## KCl3 (Pbca)
DD-r2SCANH results
difference between the lowest direct and fundamental band gaps (E_dir − E_g) in DD-r2SCANH: 0.07 eV

## PbLiP3O9 (P-1)
DD-r2SCANH with spin-orbit coupling results
difference between the lowest direct and fundamental band gaps (E_dir − E_g) in DD-r2SCANH: 0.17 eV

## Zn2ScO2N (P-3m1)
DD-r2SCANH with spin-orbit coupling results
difference between the lowest direct and fundamental band gaps (E_dir − E_g) in DD-r2SCANH: 0.00 eV

## TiBeCs2O4 (F-43m)
DD-r2SCANH with spin-orbit coupling results
difference between the lowest direct and fundamental band gaps (E_dir − E_g) in DD-r2SCANH: 0.26 eV

## ZnSO4 (Cmcm)
DD-r2SCANH with spin-orbit coupling results
difference between the lowest direct and fundamental band gaps (E_dir − E_g) in DD-r2SCANH: 0.43 eV

## Be3CaO4 (Ama2)
DD-r2SCANH results
difference between the lowest direct and fundamental band gaps (E_dir − E_g) in DD-r2SCANH: 0.27 eV